| Formula | Space group | Functional | Result | measured |
|---|---|---|---|---|
| BiCaCs | P4/nmm | r2SCAN+rVV10 | density ρ 4.76 g/cm3; energy of cohesion 2.77 eV atom⁻¹ | - |
| tetragonal GaNiMn2 | I-4m2 | r2SCAN meta-GGA | density ρ 7.72 g/cm3; energy above the convex hull of competing phases 20 meV/atom; energy of cohesion 3.75 eV atom⁻¹; DOS at the Fermi level 0.64 per eV per atom | - |
| UO2 | Fm-3m | r2SCAN+U | density ρ 10.86 g/cm3; energy above the convex hull of competing phases -150 meV/atom | density 10.96 g/cm³ (face-centred cubic) |
| Fe6NiPd | R-3m | r2SCAN meta-GGA | density ρ 8.47 g/cm3; energy above the convex hull of competing phases 65 meV/atom; energy of cohesion 4.60 eV atom⁻¹; DOS at the Fermi level 0.66 per eV per atom | - |